Simulation summary

When trigonal MgZnO2 [P3m1, trigonal] is calculated with WC (remark: doubtful: it includes the strain energy of another functional's geometry), the energy per atom referenced to the P-6m2 structure is 16.00 meV per atom.
When trigonal Ca2GdO3 [P-3m1, trigonal] is calculated with hybrid DFT (HSE06) (remark: not the ground state), the magnetization M is 1.26 μ_B/atom.
When ScTiN2 [R-3m] is calculated with DFT (r2SCAN) (remark: without LO-TO splitting), the highest optical phonon frequency at Γ is 637 1/cm.
When Cs4Sn3PbSb4 [P3m1] (-2.4% biaxial strain in the (10-10) plane, other dimensions held) is calculated with hybrid DFT (HSE06), the mean nearest-neighbour distance is 3.178 Å, the shortest Pb–neighbor distance in the first coordination shell is 2.970 Å and the longest Pb–neighbour distance in the first coordination sphere is 3.000 Å.
We ran DFT (r2SCAN) on HfSnGe2O8 [Cmmm] and found that its electron effective mass is 0.30 mₑ.
We ran r2SCAN+D3(BJ) on trigonal Ge4S2Se5Te [P3m1, trigonal] and found that its E_f is -0.16 eV atom⁻¹.
We ran DFT (LDA) on tetragonal MgTl2SiSe4 [I-42m, tetragonal] and found that its cell volume per atom is 24.5 Å³/atom.
We ran DFT (r2SCAN) on rhombohedral RbK4CuSb2 [R-3m, rhombohedral] and found that its directionally averaged hole effective mass (harmonic mean) is 0.939 mₑ.